DFT results

PET-OMat-S+D3(BJ) (machine-learned potential) predicts that rhombohedral GaY2N3 in R3 has a bulk modulus of 125 GPa.
MACE-MPA-0 (machine-learned potential) predicts that tetragonal Al4CuRu in P4/mmm has a bulk modulus of 118 GPa.
DFT-PBEsol predicts that YScTa2O8 in P2 has a bulk modulus of 133 GPa.
DFT (LDA) gives cubic perovskite TiBaO3 a bulk modulus of 194 GPa. Experimentally, it has a bulk modulus of 200 GPa (cubic perovskite).
SevenNet-l3i5 (machine-learned potential) gives monoclinic SnGeSi6O16 in C2/m a bulk modulus of 259 GPa.
SevenNet-0+D3(BJ) (machine-learned potential) gives BaSrHf2O6 in Cmmm a bulk modulus of 168 GPa.
PET-MAD-S 1.6 (machine-learned potential) gives TiTaVMoSi8 in Pmm2 a bulk modulus of 151 GPa.
DFT (r2SCAN) predicts that hexagonal Al3Th in P6_3/mmc has a bulk modulus of 89 GPa.
DFT-PBE predicts that cubic PdAg3 in Pm-3m has a bulk modulus of 107 GPa.
MACE-MPA-0 (machine-learned potential) gives trigonal Ta6C2N in P312 a bulk modulus of 284 GPa.
MEAM (force field) gives CoCu in P2/m a bulk modulus of 178 GPa.
DFT-PBEsol predicts that tetragonal TiAg4S4 in I-42m has a bulk modulus of 57 GPa.
SevenNet-0 (machine-learned potential) predicts that CoNiCu in P3m1 has a bulk modulus of 170 GPa.
r²SCAN+D3(BJ) gives body-centered cubic Li a bulk modulus of 14 GPa. As measured, it has a bulk modulus of 11.6 GPa (300 K).
rVV10 predicts that hexagonal Al5BN6 in P-62m has a bulk modulus of 94 GPa.
DFT (r2SCAN) predicts that Zr4C3N in Pm-3m has a bulk modulus of 241 GPa.
SevenNet-0 (machine-learned potential) predicts that orthorhombic WVN2 in Imm2 has a bulk modulus of 324 GPa.
PET-MAD-S 1.6 (machine-learned potential) predicts that cubic AlN in Fm-3m has a bulk modulus of 230 GPa. As measured, it has a bulk modulus of 221 GPa (rock-salt, high-pressure phase, zero-pressure value, energy-dispersive XRD).
DFT-PBE gives In2AlPAs2 in Cm a bulk modulus of 58 GPa.
PET-MAD-S 1.6 (machine-learned potential) gives Al3Ga3As2P4 in Cm a bulk modulus of 74 GPa.
MACE-MPA-0 (machine-learned potential) gives monoclinic Ta3ZrC4 in P2_1/m a bulk modulus of 355 GPa.
rigid-ion Morse (force field) predicts that Mg2SnGeO6 in R3 has a bulk modulus of 175 GPa.
PET-OMat-S (machine-learned potential) predicts that orthorhombic NiPtCo2Fe2 in Amm2 has a bulk modulus of 167 GPa.
DFT-PBEsol gives SnGe2SiO8 in P-1 a bulk modulus of 232 GPa.
MACE-MPA-0+D3(BJ) (machine-learned potential) gives monoclinic Ga4InAlN6 in Cm a bulk modulus of 165 GPa.
PET-MAD-S 1.6 (machine-learned potential) gives Mg2CdC3N6 in C2/m a bulk modulus of 96 GPa.
DFT-PBEsol gives orthorhombic ZnBeO2 in Pmn2_1 a bulk modulus of 168 GPa.
PET-OMat-S (machine-learned potential) gives CdGeSn4S3Se3 in P2/m a bulk modulus of 52 GPa.
MACE-MPA-0 (machine-learned potential) predicts that orthorhombic Al2CuCoRu2 in Cmmm has a bulk modulus of 182 GPa.
DFT-PBE predicts that orthorhombic Ga3InSb4 in Amm2 has a bulk modulus of 43 GPa.
DFT-PBE predicts that ZnInGaTe4 in I-4 has a bulk modulus of 27 GPa.
DFT-PBEsol gives orthorhombic NiRuGe2 in Pmn2_1 a bulk modulus of 182 GPa.